Simulation summary

baddeleyite-type HfO2, Cu_Hf center, charge -3; DFT-r2SCAN (remark: such values missed their lab check, which had only other elements; the frozen core may make Hf's shifts 10 to 20% too large); initial-state Hf 4f binding-energy shift from the perfect crystal (one atom 3.0 Å from the defect's centre) -0.73 eV; initial-state Hf 4f binding-energy shift from the perfect crystal (one atom 3.3 Å from the defect's centre) -0.63 eV; initial-state Hf 4f binding-energy shift from the perfect crystal (one atom 3.4 Å from the defect's centre) -0.90 eV; initial-state Hf 4f binding-energy shift from the perfect crystal (one atom 3.5 Å from the defect's centre, the 3rd highest in value of 3 sorts there) -0.79 eV; initial-state Hf 4f binding-energy shift from the perfect crystal (one atom 3.5 Å from the defect's centre, the 2nd highest in value of 3 sorts there) -0.64 eV; initial-state Hf 4f binding-energy shift from the perfect crystal (one atom 3.5 Å from the defect's centre, the highest in value of 3 sorts there) -0.53 eV